Computed values

KTaO3 (space group Pm-3m), +1.5% strain along [110], no Poisson relaxation / HSE06+BSE / n at 589 nm including e–h interaction: 2.394; vs lab value: unstrained KTaO3 (Pm-3m): refractive index = 2.229 (single crystal, at 633 nm)
HfTaNbMo3 (space group Cmm2) / PET-MAD-S 1.6 (machine-learned potential) / average volume per atom: 17.2 Å³ per atom
SrCaPtCu (space group F-43m), on the lattice of SrCaPtAu / DFT-LDA / density of states within about 0.2 eV of the Fermi energy: 0.533 states/eV per atom / average band velocity magnitude at E_F: 5.911 10⁵ m/s
NaAl2S3I (space group Cm) / DFT (PBEsol) (remark: without LO-TO splitting) / ω_max(Γ): 478 cm^-1
NaIn2I3 (space group Immm), (010) plane strained biaxially by -3% / SCAN+rVV10 / total energy per atom referenced to zero strain: 11.31 meV/atom / mean in-plane stress σ_∥ (positive = tensile): -1.797 GPa
Ca4SSe2Te (space group P-4m2) / PET-OMAD-S (machine-learned potential) / average volume per atom: 31.6 Å³ per atom
Ba2Cu3Se5 (space group Cmmm) / MACE-MPA-0 (machine-learned potential) / formation enthalpy: -0.82 eV/atom
WNb (space group R3) / optB88-vdW / density of states within about 0.2 eV of the Fermi energy: 0.934 states/eV per atom
Ba2PdO4 (space group Cmmm) / r2SCAN meta-GGA / hole effective mass m_h* harmonically averaged over directions: 1.183 m0
YPtAg (space group Cmcm) / r2SCAN meta-GGA / average volume per atom: 20.4 Å³ per atom
CoGa2Se4 (space group I-42m) / DFT (PBEsol) / formation enthalpy: -0.38 eV/atom
La2TiNbGe2 (space group P-4m2), +2% biaxial strain in the (001) plane, other dimensions held / HSE06 hybrid DFT / lowest q = 0 optical phonon frequency ν_opt (minus sign if imaginary): 78.86 cm^-1
spinel MgIn2O4 / PET-MAD-S 1.6 (machine-learned potential) / average volume per atom: 12.7 Å³ per atom
GdSnC (space group P4/nmm) / HSE06 hybrid DFT (remark: doubtful: it relaxed to a cell whose proportions differ from the given one's by over 8%) / density of states within about 0.2 eV of the Fermi energy: 0.474 states/eV per atom / electron spin polarization in an energy window around E_F: -5.03 % / maximum site-projected spin moment: 6.970 μ_B
AuGaTe2 (space group I-42d) / PBEsol+D3 / formation enthalpy: -0.04 eV/atom
Al5BN6 (space group P31m), uniaxial [0001] strain of +2% / r2SCAN meta-GGA / total energy per atom referenced to zero strain: 4.397 meV/atom / tension-positive uniaxial stress: 7.709 GPa
Be2Si2As3P (space group C2) / DFT (PBEsol) / m_e*: 0.35 m0
Y2AsTe (space group R3m) / DFT (PBEsol) / direction-averaged resistivity scaling figure of merit (ρ_0λ): 23.64 10⁻¹⁶ Ω m² / basal-plane ρλ: 17.36 10⁻¹⁶ Ω m² / bulk resistivity × MFP, c direction: 85.55 10⁻¹⁶ Ω m² / VRH Poisson's ratio: 0.243 / polycrystalline longitudinal sound velocity: 4.728 km s⁻¹ / transverse acoustic velocity v_T in polycrystalline form: 2.755 km s⁻¹
CsCa4As3 (space group P4/mmm) / PBE0 / calculated minimum vertical band gap: 2.161 eV
zircon-type BTaO4 / DSH / calculated band-gap energy: 5.97 eV
BaCa2O3 (space group Immm) / DFT-LDA / average volume per atom: 16.0 Å³ per atom
CuHg2GaS4 (space group I-4) / HISS / calculated band-gap energy: 1.58 eV
CoPSe (space group Pmn21) / DFT (PBEsol) / bulk modulus B: 157 GPa
Ni3In (space group P63/mmc), (11-20) plane strained biaxially by +4.5% / AM05 / net magnetic moment μ: 0.12 Bohr magnetons per atom
In3AlNP3 (space group Cm), strained +5.4% in shear between [001] and [010] / DFT (PBEsol) / total energy per atom referenced to zero strain: 7.446 meV/atom / shear stress σ_s: 2.115 GPa
CaScTaPt2 (space group I-4m2) / PET-MAD-S 1.6 (machine-learned potential) (remark: without LO-TO splitting) / ω_max(Γ): 281 cm^-1
SrTiPt2Sn (space group I-4m2) / DFT (PBEsol) (remark: without LO-TO splitting) / ω_max(Γ): 226 cm^-1
Bi3AsS3Te3 (space group Pm) / DFT-LDA / average volume per atom: 27.4 Å³ per atom
Ba2ZrSnO6 (space group Fm-3m) / optPBE-vdW / average volume per atom: 14.9 Å³ per atom
GaBNAs (space group P-6m2), (0001) plane strained biaxially by -3% / HSE06+D3 / calculated band-gap energy: 0.47 eV
CaNi2Si (space group R-3m) / M06-SX / calculated band-gap energy: 0.00 eV
ZnSc4P4S (space group R3m) / r²SCAN+SOC / m_e*: 4.19 m0